First-principles data

amorphous InGaZnO$_4$ generated with a cooling rate of 270 K/ps, O atom (bonded to 3 In and 1 Zn; 3.86 Å from the defect) at interstitial H (charge +1; as a hydroxyl; nearest metals Zn at 2.4 Å, Zn at 2.5 Å, Ga at 2.6 Å, In at 2.8 Å and Zn at 2.8 Å) by r²SCAN (remark: such values missed their lab check; a learned potential made the glass; includes a lasting rearrangement of the glass) → quadrupole coupling C_Q of ¹⁷O 2.41 MHz, field-gradient asymmetry η 0.83
amorphous 3:1:2 indium-gallium-zinc oxide, O atom (bonded to 4 In at 2.15 to 2.30 Å), pristine structure from quench run 4 by LAK on r2SCAN geometries (remark: such values missed their lab check; a learned potential made the glass) → quadrupole coupling C_Q of ¹⁷O -1.56 MHz
amorphous 1:1:2 indium-gallium-zinc oxide, O atom (bonded to 3 In and 1 Zn; 2.73 Å from the defect) at an O vacancy holding one H (charge -1; as H on metal; the missing O was bonded to 3 In and 1 Zn; nearest metals Zn at 1.9 Å, In at 2.2 Å, In at 2.6 Å, In at 3.1 Å and Zn at 3.7 Å) by HSE06 on r2SCAN geometries (remark: such values missed their lab check; a learned potential made the glass; metals trap two of the electrons, and in HSE06 such forms are almost never as stable as charge +1; includes a lasting rearrangement of the glass) → quadrupole coupling C_Q of ¹⁷O 4.69 MHz
amorphous In-Ga-Zn oxide (In:Ga:Zn = 2:1:1), O atom (bonded to 2 In, 1 Ga and 1 Zn; to 1 In, 1 Ga and 1 Zn without the defect; 3.90 Å from the defect) at interstitial H (charge +1; as a hydroxyl; nearest metals Zn at 2.5 Å, In at 2.6 Å, In at 2.7 Å, In at 2.9 Å and In at 3.2 Å) by r²SCAN (remark: such values missed their lab check; a learned potential made the glass) → quadrupole coupling C_Q of ¹⁷O -2.22 MHz, field-gradient asymmetry η 0.79
amorphous In-Ga-Zn oxide (In:Ga:Zn = 5:1:3), O atom (bonded to 3 In and 1 Zn at 2.01 to 2.22 Å), defect-free, quenched sample 3 by LAK on r2SCAN geometries (remark: such values missed their lab check; a learned potential made the glass) → quadrupole coupling C_Q of ¹⁷O 1.46 MHz
amorphous In-Zn-O with In:Zn = 1:3, O atom (bonded to 4 Zn; 3.78 Å from the defect) at interstitial H (charge -1; as a hydroxyl; nearest metals Zn at 2.2 Å, In at 2.4 Å, Zn at 2.5 Å, In at 2.6 Å and Zn at 2.6 Å) by LAK on r2SCAN geometries (remark: such values missed their lab check; a learned potential made the glass; it may ionize in a larger cell; metals trap two of the electrons, and in HSE06 such forms are almost never as stable as charge +1; includes a lasting rearrangement of the glass) → quadrupole coupling C_Q of ¹⁷O -2.26 MHz
amorphous 1:3:6 indium-gallium-zinc oxide, O atom (bonded to 2 Ga and 1 Zn; to 3 Ga and 1 Zn without the defect; 2.23 Å from the defect) at an O vacancy holding one H (charge +1; as H on metal; the missing O was bonded to 2 Ga and 1 Zn; nearest metals Ga at 1.8 Å, Zn at 2.3 Å, Ga at 2.3 Å, Zn at 3.1 Å and Ga at 3.1 Å) by r²SCAN (remark: such values missed their lab check; a learned potential made the glass) → quadrupole coupling C_Q of ¹⁷O 4.33 MHz, field-gradient asymmetry η 0.37
amorphous Ga-Zn-O with Ga:Zn = 5:1, O atom (neighbours Ga at 1.85 Å (which has 4 O), Ga at 1.87 Å (4 O), Ga at 2.03 Å (4 O); 2.97 Å from the defect) at an O vacancy (charge +2; the missing O was bonded to 3 Ga and 1 Zn; nearest metals Ga at 1.9 Å, Zn at 2.4 Å, Ga at 2.4 Å, Ga at 2.5 Å and Ga at 3.2 Å) by r²SCAN (remark: such values missed their lab check; a learned potential made the glass) → quadrupole coupling C_Q of ¹⁷O 5.66 MHz, field-gradient asymmetry η 0.05